AlBNP (space group P-6m2) by PBE+D3 -> lowest optical phonon at the zone centre (negative if imaginary) 50.13 cm⁻¹
GeC (space group R-3m) by GFN1-xTB (tight binding) -> lowest optical phonon at the zone centre (negative if imaginary) 129.6 cm⁻¹
TlBiCr2O6 (space group Pmm2) by PET-OMat-S (machine-learned potential) -> lowest optical phonon at the zone centre (negative if imaginary) 53.79 cm⁻¹
Hf5Si4N (space group R-3m) by MACE-MPA-0 (machine-learned potential) -> lowest optical phonon at the zone centre (negative if imaginary) 57.85 cm⁻¹
WHfO4 (space group Cmmm) by MACE-MPA-0 (machine-learned potential) (remark: doubtful: it relaxed to a cell whose proportions differ from the given one's by over 8%) -> lowest optical phonon at the zone centre (negative if imaginary) -186.3 cm⁻¹
B2PN (space group P-4m2), -2.4% (001) biaxial strain by DFT (PBEsol) -> lowest optical phonon at the zone centre (negative if imaginary) 402.5 cm⁻¹
PbGe11 (space group P3m1) by PET-OMAD-S (machine-learned potential) -> lowest optical phonon at the zone centre (negative if imaginary) 23.68 cm⁻¹
AcCl3 (space group P63/m), in the AcBr3 lattice by r2SCAN meta-GGA -> lowest optical phonon at the zone centre (negative if imaginary) 51.80 cm⁻¹, mean electronic relative permittivity 2.916, long-wavelength refractive index (mean over directions) 1.708, birefringence (extraordinary less ordinary index) 0.083
AgBiF4 (space group R-3m) by PBE+D3 -> lowest optical phonon at the zone centre (negative if imaginary) 54.28 cm⁻¹
MgZnSn2O6 (space group R3) by SevenNet-0 (machine-learned potential) -> lowest optical phonon at the zone centre (negative if imaginary) 117.2 cm⁻¹
ordered GaP0.75As0.25 (space group Amm2), under 1.5 GPa pressure by DFT (PBE) -> lowest optical phonon at the zone centre (negative if imaginary) 66.40 cm⁻¹
GaAlAsSb (space group R3m), (0001) biaxial strain, ε_∥ = +2%, ε_⊥ = 0 by PET-MAD-S 1.6+D3(BJ) (machine-learned potential) -> lowest optical phonon at the zone centre (negative if imaginary) 60.76 cm⁻¹
ordered Mg0.25Zn0.75O (space group Pmm2), under 10 GPa pressure by DFT (PBEsol) -> lowest optical phonon at the zone centre (negative if imaginary) 84.72 cm⁻¹
ZnO (space group F-43m), -3% uniaxial strain along [111] by DFT (PBEsol) -> lowest optical phonon at the zone centre (negative if imaginary) 388.2 cm⁻¹
MgS2 (space group R-3m), initialized in the C2/m phase by DFT (PBE) -> lowest optical phonon at the zone centre (negative if imaginary) 164.0 cm⁻¹
ordered Ta0.5Nb0.5As (space group Imm2), +1% (001) biaxial strain by PET-OMat-S (machine-learned potential) -> lowest optical phonon at the zone centre (negative if imaginary) 129.8 cm⁻¹
MgCu2-type CaAl2, under 1 GPa pressure by DFT (PBEsol) -> lowest optical phonon at the zone centre (negative if imaginary) 186.5 cm⁻¹
ordered Sn0.25Si0.75 (space group R3m), ε = +1.5% along [11-20], all other strain components zero by GFN1-xTB (tight binding) -> lowest optical phonon at the zone centre (negative if imaginary) 58.91 cm⁻¹
Fe3Rh (space group R-3m) by MACE-MPA-0 (machine-learned potential) -> lowest optical phonon at the zone centre (negative if imaginary) 98.11 cm⁻¹
In2GaPSb2 (space group I-4m2), +1% uniaxial strain along [001] by DFT (PBEsol) -> lowest optical phonon at the zone centre (negative if imaginary) 42.91 cm⁻¹
GaAlN2 (space group R3m) by PET-OMat-S (machine-learned potential) -> lowest optical phonon at the zone centre (negative if imaginary) 179.0 cm⁻¹
stannite-type CuZn2InSe4, under 1 GPa pressure by PET-MAD-S 1.6+D3(BJ) (machine-learned potential) -> lowest optical phonon at the zone centre (negative if imaginary) 60.72 cm⁻¹
Bi2Te2S, atomically thin sheet, uniaxial ε = +2.4% along the shortest lattice translation by PET-OMat-S (machine-learned potential) -> lowest optical phonon at the zone centre (negative if imaginary) 32.99 cm⁻¹
SnSi5 (space group P3m1) by DFT (PBEsol) -> lowest optical phonon at the zone centre (negative if imaginary) 65.57 cm⁻¹
rhombohedral BaTiO3, +1.2% (0001) biaxial strain by DFT (PBE) -> lowest optical phonon at the zone centre (negative if imaginary) 139.9 cm⁻¹
In2Si2O7 (space group Fd-3m), at 6 GPa by DFT (PBEsol) -> lowest optical phonon at the zone centre (negative if imaginary) 60.77 cm⁻¹, mean electronic relative permittivity 4.152, long-wavelength refractive index (mean over directions) 2.038, birefringence (extraordinary less ordinary index) 0.000
hcp Cu (space group P63/mmc), +3% biaxial strain in the (11-20) plane by DFT (PBE) -> lowest optical phonon at the zone centre (negative if imaginary) 78.40 cm⁻¹
rutile SnO2 (space group P42/mnm), +1% uniaxial strain along [001] by SevenNet-l3i5+D3(BJ) (machine-learned potential) -> lowest optical phonon at the zone centre (negative if imaginary) 100.5 cm⁻¹
γ-InSe (space group R3m), +1% (0001) biaxial strain by PET-MAD-S 1.6+D3(BJ) (machine-learned potential) -> lowest optical phonon at the zone centre (negative if imaginary) 36.48 cm⁻¹
In2Ga2SSe3 (space group P3m1) by SevenNet-0+D3(BJ) (machine-learned potential) -> lowest optical phonon at the zone centre (negative if imaginary) 17.05 cm⁻¹
Ga2InP2Sb (space group P3m1) by PET-OMAD-S (machine-learned potential) -> lowest optical phonon at the zone centre (negative if imaginary) 40.27 cm⁻¹
Li2SbNbO6 (space group R-3), -0.75% uniaxial strain along [0001] by DFT (PBEsol) -> lowest optical phonon at the zone centre (negative if imaginary) 119.8 cm⁻¹